{"formula": "CaH₄CdO₄", "sg": "#10", "xc": "PBE+D3(BJ)", "shear modulus (Hill average) [GPa]": 22.80, "Young's modulus (Hill average) [GPa]": 58.33}
{"formula": "Si₂CGe", "sg": "#8", "case": "(010) facet, 5.1 Å thick", "xc": "PBEsol+D3(BJ)", "work function [eV]": 5.05}
{"formula": "PdNiGeSi", "case": "(010) film, about 12 Å thick (on the ordered crystal's own axes), with Pt for the outermost Ge", "xc": "DFT (LDA)", "calculated band gap [eV]": 0.00}
{"formula": "CaCdBiF", "sg": "#129", "case": "Te substituting for Bi (Te_Bi), substituted fraction x = 1/8", "xc": "r²SCAN+D4+SOC", "density of states within about 0.4 eV of the Fermi level [states/eV per atom]": 0.129}